Q: What does r2SCAN+rVV10 give for the reaction MoCl5 → MoCl4* + Cl* at a full inhibitor layer of (dimethylamino)trimethylsilane (bound by SiMe3(NMe2) → SiC3H9* + C2H6N*; 0.7 per nm²) on SiO$_2$ (amorphous, dried, strained exposed Si, 1.4 free OH/nm²) (cell footprint 1.45 nm²) (remark: not checked against measurements; one patch of a glass that a learned potential made; the slab has a lower form)?
A: The transition-state energy relative to the separated reactants is 0.10 eV, the barrier height measured from the adsorbed state is 0.98 eV and the E(adsorbed products) − E(separated reactants) is -1.32 eV.